DFT results

Q: What does PW91 give for ZnCdIn₄Se₈ [C2]?
A: The enthalpy of formation is -0.60 eV atom⁻¹.

Task: estimate the PET-OMat-S (machine-learned potential) result for AlInB₁₀As₁₂ [Cm].
Answer: enthalpy of formation 0.11 eV atom⁻¹

Q: What does GGA-PBEsol give for TaNbCN [R3m]?
A: The enthalpy of formation is -0.95 eV atom⁻¹.

Q: What does PET-MAD-S 1.6 (machine-learned potential) give for Li₇Ag₂N₃ [R-3m]?
A: The enthalpy of formation is -0.30 eV atom⁻¹.

Task: estimate the revTPSS result for Cs₄TeSe₅ [Cm] (remark: doubtful: it includes the strain energy of another functional's geometry).
Answer: enthalpy of formation -0.92 eV atom⁻¹

Q: What does GGA-PBE give for a two-dimensional (2D) nanosheet of VSnSe₄ [P2/m] (1 monolayer) (remark: doubtful: it includes the strain energy of another functional's geometry)?
A: The enthalpy of formation is -0.45 eV atom⁻¹.

Q: What does GGA-PBEsol give for TiWSn4 [Fdd2]?
A: The enthalpy of formation is -0.11 eV atom⁻¹.

Task: estimate the LDA result for CdZn₂In₂O₆ [R3m] (remark: doubtful: it includes the strain energy of another functional's geometry).
Answer: enthalpy of formation -1.62 eV atom⁻¹